- IrNi3CuAl5 in P4mm, (110) surface, 6.2 Å film: r²SCAN+rVV10 electronic DOS in a window of about ±0.2 eV centered on the Fermi energy 0.435 states/eV per atom
- Cu3Au-type Ni3Pt(1 1 1) surface, 6.2 Å thick film: LDA magnetization M 0.6 Bohr magnetons per atom
- zircon-type ZrSiO4, Ag-on-Si substitution (AgSi), 1 in every 6 substituted: r2SCAN theoretical largest spacing between adjacent energy levels near the Fermi level 3.070 eV, theoretical highest occupied to lowest unoccupied eigenvalue gap 0.759 eV; vs observed: undoped ZrSiO4 (body-centred tetragonal, I41/amd): band gap 6.5 eV (approximate)
- RhAsP(1 1 0) surface in P2_1/c, 8.0 Å thick film: PBEsol surface energy per unit area 1.7 J m-2
- PtIrTiMg in I-4m2, Pd-on-Pt substitution (PdPt), 1 in every 8 substituted: PBEsol substitution energy 0.6 eV
- zinc silicate-II, As-on-Si substitution (AsSi), 1 in every 6 substituted: HSE06 theoretical largest spacing between adjacent energy levels near the Fermi level 4.041 eV, theoretical highest occupied to lowest unoccupied eigenvalue gap 0.000 eV; vs observed: undoped Zn2SiO4 (willemite, R-3): band gap 5.4 eV
- ordered In0.2Ga0.8As in I-4m2, S-on-As substitution (SAs) (site 2 of 3), 1 in every 15 substituted: r2SCAN lattice parameter a 4.074 Å, cell length c 28.89 Å, average bond length at the dopant site (4 nearest neighbors) 2.486 Å, relative change in mean atomic volume 0.564 %
- Zn3BeS4 in P-43m: PET-MAD-S 1.6 (machine-learned potential) average volume per atom 18 Å^3/atom
- GaZnScCa, slab cut parallel to the (110) plane, about 7 Å thick, with barium in place of the outermost calcium: PBEsol electronic DOS in a window of about ±0.2 eV centered on the Fermi energy 0.728 states/eV per atom
- barium monoaluminate in P6_322, Pb-on-Al substitution (PbAl), with 8.33% lead: HSE06 lattice parameter a 5.292 Å, cell length c 8.817 Å, average bond length at the dopant site (4 nearest neighbors) 2.115 Å, relative change in mean atomic volume 2.453 %
- CuCo4 in R-3m: MEAM (force field) compression modulus 194 GPa
- PtAlO4 in I41md, neutral Al vacancy, 24-atom cell, from the pure elements: PBEsol E_f 11.6 eV
- ZnScMg2(1 1 0) surface in P4mm, 4.4 Å thick film: HSEsol electronic DOS in a window of about ±0.2 eV centered on the Fermi energy 0.568 states/eV per atom
- orthorhombic cadmium diphosphide, Sn-on-P substitution (SnP) (site 2 of 2), 1 in every 16 substituted: HSE06 (remark: doubtful: it includes the strain energy of another functional's geometry) substitution energy 1.6 eV
- Pb4SnSe5 in C2/m, (100) surface, 12.4 Å film: r2SCAN CBM depth below vacuum 3.7 eV
- Zr3GeO8 in I-42m, P-on-Ge substitution (PGe), 1 in every 4 substituted: HSE06 theoretical largest spacing between adjacent energy levels near the Fermi level 5.141 eV, theoretical highest occupied to lowest unoccupied eigenvalue gap 0.000 eV, M_tot per cell 1 Bohr magnetons, largest local magnetic moment (spin contribution) 0.328 Bohr magnetons
- Al2Ru(0 0 1) surface in I4/mmm, 4.2 Å thick film: PBEsol+DMFT largest local d moment surviving at long times in the paramagnet 0.133 Bohr magnetons, max. instantaneous d moment 1.369 Bohr magnetons, quasiparticle mass enhancement factor m*/mb 1.062
- bismuth selenobromide in P3m1, free-standing 2D crystal, 2 ML: TPSS (remark: doubtful) ionization energy 5.9 eV
- GaRaAs in P3m1: HSE06 formation enthalpy -0.7 eV/atom
- ordered SrCu2Sn0.5Ge1.5 in P-4m2, neutral Cu on the Sn site (CuSn), supercell of 40 atoms: PBEsol electronic DOS in a window of about ±0.4 eV centered on the Fermi energy 0.408 states/eV per atom
- CuAu2RhBa8 in P2/m: r2SCAN electronic DOS in a window of about ±0.4 eV centered on the Fermi energy 0.721 states/eV per atom
- ordered Ga0.2Al0.8N in I-4: PBEsol (remark: doubtful) electron effective mass 0.37 mₑ
- PbPd2Sc(1 1 0) surface in Fm-3m, 4.7 Å thick film: HSE06 electronic DOS in a window of about ±0.2 eV centered on the Fermi energy 0.312 states/eV per atom
- Sb5Se8 in F-43m: rev-vdW-DF2 (remark: doubtful: it includes the strain energy of another functional's geometry) formation enthalpy -0.2 eV/atom